Task: estimate the optB88-vdW//r2SCAN+rVV10 result for the reaction Si(nPr)(OMe)3 → C6H15O3Si* + H* (by C-H scission, with the H going to the surface's N; Si(nPr)(OMe)3 = trimethoxy(propyl)silane) on distorted cubic TaN(100), bare (supercell area of 1.54 nm²) (remark: not checked against measurements; a structure isn't fully relaxed; its electronic state is in doubt; the ideal slab's distortion is peculiar to this cell).
Answer: reaction energy with the products still adsorbed, referenced to the separated reactants -2.45 eV

Task: estimate the r2SCAN+rVV10 result for the reaction RuCpEt(CO)2 → Ru(C5H5)(CO)2* + Et* (RuCpEt(CO)2 = dicarbonyl(cyclopentadienyl)(ethyl)ruthenium) on TiN (100), bare (supercell area of 1.16 nm²) (remark: not checked against measurements).
Answer: adsorbed-product state energy with respect to the isolated reactants (with annealing of the surface) -2.45 eV

Q: What does optB88-vdW//r2SCAN+rVV10 give for the reaction O-H* + Hf(NMe2)4 → O-Hf(NMe2)3* + HNMe2 (with further changes of bonds; Hf(NMe2)4 = tetrakis(dimethylamido)hafnium) on GaN(0001) fully covered by OH and H₂O in a 3:1 ratio, one per top Ga site (supercell area of 1.05 nm²) (remark: not checked against measurements; other bonds change too; the polar slab has an unscreened field; the slab has a lower form)?
A: The overall energy change of reaction from isolated reactants to isolated products is -3.93 eV.

Q: What does RPBE//r2SCAN+rVV10 give for the reaction Ru(acac)2(CO)2 → Ru(acac)(CO)2* + acac* (Ru(acac)2(CO)2 = bis(acetylacetonato)dicarbonylruthenium) on bare Mo(110) surface (supercell area of 1.54 nm²) (remark: not checked against measurements; a structure isn't fully relaxed)?
A: The reaction energy with the products still adsorbed, referenced to the separated reactants is -1.71 eV.

Task: estimate the rev-vdW-DF2//r2SCAN+rVV10 result for the reaction C2H5S* + H2O → EtSH + OH* at a full inhibitor layer of ethanethiol (bound by EtSH + OH* → C2H5S* + H2O; 3.3 per nm²) on amorphous HfO2 with 6.7 OH per nm² (1.19 nm² cell) (remark: r2SCAN+rVV10 missed its lab check on layers' densities and losses; one patch of a glass that a learned potential made; the reference surface relaxed to a lower form).
Answer: reaction energy with the products still adsorbed, referenced to the separated reactants -0.55 eV, overall energy change of reaction from isolated reactants to isolated products 0.03 eV and E_des of the gaseous product 0.58 eV

Q: What does ωB97M-V//r2SCAN+rVV10 give for the reaction Co(C5H5)* + H2 → CoH* + CpH on methylated amorphous SiO2 (a model of SiOCH), with 2.8 Si-CH3 and 1.4 OH per nm², carrying the product of O-H* + CoCp2 → O-Co(C5H5)* + CpH (supercell area of 1.45 nm²) (remark: not checked against measurements; one patch of a glass that a learned potential made; the precursor's own reaction is doubtful; the slab may have a lower form)?
A: The reaction energy with the products still adsorbed, referenced to the separated reactants is 0.90 eV, the overall energy change of reaction from isolated reactants to isolated products is 1.95 eV and the E_des of the gaseous product is 1.05 eV.

Q: What does rev-vdW-DF2//r2SCAN+rVV10 give for the reaction HfCl4 → HfCl4* (between the inhibitors) at a full inhibitor layer of 3-hexyne (bound by hexyne + H* → C6H11*; 2.8 per nm²) on Cu2O(100) with 5.6 bridging OH per nm² (a model of copper's native oxide) (1.43 nm² cell) (remark: not checked against measurements)?
A: The reaction energy with the products still adsorbed, referenced to the separated reactants is -1.22 eV.

Task: estimate the optB88-vdW//r2SCAN+rVV10 result for the reaction Si-H* + MoCl5 → Si-Cl* + MoHCl4 at a full inhibitor layer of butanethiol (bound by BuSH + NH2* → C4H9S* + NH3; 3.4 per nm²) on Si(100)-(2×1), with one NH2 and one H on each dimer, and every NH2 on the same side of the row (1.18 nm² cell) (remark: not checked against measurements).
Answer: reaction energy with the products still adsorbed, referenced to the separated reactants -0.73 eV and overall energy change of reaction from isolated reactants to isolated products 0.45 eV

Q: What does ωB97M-V//r2SCAN+rVV10 give for the reaction Ru(tmm)(CO)3 → Ru(tmm)(CO)2* + CO (Ru(tmm)(CO)3 = tricarbonyl(trimethylenemethane)ruthenium) at a full inhibitor layer of aniline (bound by aniline → C6H6N* + H*; 2.7 per nm²), less one molecule per cell, on bare a-Al₂O₃ (supercell area of 1.11 nm²) (remark: not checked against measurements; one patch of a glass that a learned potential made)?
A: The reaction energy with the products still adsorbed, referenced to the separated reactants is 0.57 eV and the overall energy change of reaction from isolated reactants to isolated products is 0.34 eV.

Task: estimate the r2SCAN+rVV10 result for the reaction Ru(EtCp)2 → C14H17Ru* + H* (by C-H scission; Ru(EtCp)2 = bis(ethylcyclopentadienyl)ruthenium) at a full inhibitor layer of butanethiol (bound by BuSH + OH* → C4H9S* + H2O; 4.1 per nm²) on amorphous MoO₃, OH coverage 4.1 nm⁻² (native MoOx model) (supercell area of 1.46 nm²) (remark: not checked against measurements; a surface atom is drawn up, over an unknown barrier; one patch of a glass that a learned potential made).
Answer: reaction energy with the products still adsorbed, referenced to the separated reactants 0.59 eV

Task: estimate the RPBE//r2SCAN+rVV10 result for the reaction Hf(NMe2)4 → Hf(NMe2)3* + NMe2* (Hf(NMe2)4 = tetrakis(dimethylamido)hafnium) on Ru(0001)-(1×1)-H with H in fcc sites (supercell area of 1.01 nm²) (remark: not checked against measurements).
Answer: reaction energy with the products still adsorbed, referenced to the separated reactants 2.39 eV

Q: What does optB88-vdW//r2SCAN+rVV10 give for the reaction Hf(NMe2)4 → C8H23HfN4* + H* (by C-H scission; Hf(NMe2)4 = tetrakis(dimethylamido)hafnium) at a full inhibitor layer of butanoic acid (bound by nPrCOOH → C4H7O2* + ½ H2; 6.1 per nm²), less one molecule per cell, on bare Cu(111) surface (supercell area of 1.48 nm²) (remark: not checked against measurements; a product has no bond to the surface, and might desorb; the inhibitors move aside, over an unknown barrier)?
A: The reaction energy with the products still adsorbed, referenced to the separated reactants is 0.56 eV.

Q: What does r2SCAN+rVV10 give for the reaction Ru(dmpd)* + H2 → RuH* + Hdmpd on AlN(0001), with NH2 on three in four of the top Al atoms and NH3 on the rest, carrying the product of N-H* + Ru(dmpd)2 → N-Ru(dmpd)* + Hdmpd (supercell area of 1.00 nm²) (remark: not checked against measurements; a structure isn't fully relaxed; the polar slab has an unscreened field; the precursor's own reaction is doubtful; the reference surface relaxed to a lower form)?
A: The overall energy change of reaction from isolated reactants to isolated products is 3.13 eV and the E_des of the gaseous product is 2.71 eV.

Q: What does optB88-vdW//r2SCAN+rVV10 give for the reaction Cl* + Si3H8 → SiH3* + SiH2(SiH3)Cl on Si₀.₅Ge₀.₅(100)-(2×1) with the dangling bond of each dimer atom saturated by one Cl (supercell area of 1.22 nm²) (remark: not checked against measurements; one random arrangement of the alloy)?
A: The reaction energy with the products still adsorbed, referenced to the separated reactants is -0.89 eV, the overall energy change of reaction from isolated reactants to isolated products is -0.63 eV and the E_des of the gaseous product is 0.26 eV.

Task: estimate the RPBE//r2SCAN+rVV10 result for the reaction C5H7O2* + H2O → Hacac + OH* at a full inhibitor layer of acetylacetone (enol) (bound by Hacac → C5H7O2* + ½ H2; 2.7 per nm²) on bare Co(0001) surface (supercell area of 1.47 nm²) (remark: r2SCAN+rVV10 missed its lab check on layers' densities and losses).
Answer: reaction energy with the products still adsorbed, referenced to the separated reactants 1.08 eV, overall energy change of reaction from isolated reactants to isolated products -1.05 eV and E_des of the gaseous product -2.13 eV

Q: What does rev-vdW-DF2//r2SCAN+rVV10 give for the reaction MoF6 → MoF5* + F* at a full inhibitor layer of aniline (bound by aniline → C6H6N* + ½ H2; 2.7 per nm²), less one molecule per cell, on bare W(110) surface (supercell area of 1.48 nm²) (remark: not checked against measurements)?
A: The reaction energy with the products still adsorbed, referenced to the separated reactants is -4.15 eV.